Simulation summary

NaLiIBr in P3m1 by r2SCAN+U ΔSCF, scaled to measurement → lowest Eu²⁺ 4f–5d absorption energy 3.13 eV, 5d → 4f emission energy E_em of Eu²⁺ 2.96 eV
Rb6Ba3P4S16 in No. 111, site: Ba1 by r2SCAN+U ΔSCF, scaled to measurement → lowest Eu²⁺ 4f–5d absorption energy 2.66 eV, 5d → 4f emission energy E_em of Eu²⁺ 2.06 eV